Calculated properties

When a zinc substitutional on aluminum complexed with a zirconium substitutional on aluminum in wurtzite aluminum nitride (No. 186) (charge +1, spin 1/2, about Cs symmetry, nucleus: N with 3 Al at 1.85 to 1.88 Å and 1 Zn at 1.96 Å, 3.3 Å from the atom with the most spin, mean of 2 alike) is calculated with DD-PBE0 on HSE06 geometries, the isotropic part of the nitrogen-14 hyperfine tensor is 2.16 MHz, the ¹⁴N dipolar HFCC A$_{dip}$ (A∥ = A$_{iso}$ + 2A_dip) is 3.02 MHz, the C$_{Q}$(¹⁴N) is 1.06 MHz and the Voronoi spin population of the atom is 0.056 electrons.